Simulation summary

Sr substituting for La (7-fold site) in La4Ni3Pb4 (R3) (1 in 12) was studied in PET-MAD-S 1.6 (machine-learned potential), where its substitution energy E_sub equals 0.20 eV. Within DFT (PBEsol), La_Ca in Ca₂Zn₇Al (#115) (on 1 of 8 sublattice sites) is found to have a substitution energy E_sub of -0.61 eV. Within r2SCAN+D4, I_Br (3-fold site) in ordered Cs₀.₆Li₀.₄Br (#8) (on 1 of 15 sublattice sites) is found to have a substitution energy E_sub of 0.70 eV. Within DFT (LDA), Ni_Ir (next to 6 Ir, 4 Mg and 4 Zr) in MgZr₂Ir₃ (#123) (on 1 of 12 sublattice sites) (remark: doubtful: it includes the strain energy of another functional's geometry) is found to have a substitution energy E_sub of 0.94 eV. Zn_Na in sodium thiocarbonate (Na₂CS₃) (#15) (on 1 of 12 sublattice sites) was studied in hybrid DFT (HSE06) (remark: doubtful: it includes the strain energy of another functional's geometry), where its substitution energy E_sub equals 2.00 eV. Within mBEEF, Rh_Co in Nb₃Co (#223) (on 1 of 8 sublattice sites) (remark: doubtful: it includes the strain energy of another functional's geometry) is found to have a substitution energy E_sub of -1.22 eV. Zn substituting for Pd (site 4 of 4) in Nb2Pd9In (P4/mmm) (1 in 18) was studied in OFR2 (remark: doubtful: it includes the strain energy of another functional's geometry), where its substitution energy E_sub equals 0.85 eV. N_C (next to 3 Hf and 3 Zr) in Hf₂Zr₂C₃ (#2) (on 1 of 12 sublattice sites) was studied in DFT (PBEsol), where its substitution energy E_sub equals -2.11 eV. Within rev-vdW-DF2, Ge_In (site 1 of 2) in Pd₃InAs (#1) (on 1 of 6 sublattice sites) (remark: doubtful: it includes the strain energy of another functional's geometry) is found to have a substitution energy E_sub of 0.27 eV. Hf substituting for Ti in Ti3Zn3N (Fd-3m) (1 in 12) was studied in hybrid DFT (HSE06), where its substitution energy E_sub equals 0.15 eV. Within DFT (PBEsol), Cd_Pd in cubic palladium diselenide (on 1 of 8 sublattice sites) is found to have a substitution energy E_sub of 0.30 eV. Within MS-PBEl, W_Mo in HfMoSi (#157) (on 1 of 9 sublattice sites) (remark: doubtful: it includes the strain energy of another functional's geometry) is found to have a substitution energy E_sub of 0.33 eV.